RbK2TiCl6 (rubidium potassium titanium chloride) (space group #148); PET-OMat-S (machine-learned potential); formation energy per atom -1.99 eV atom⁻¹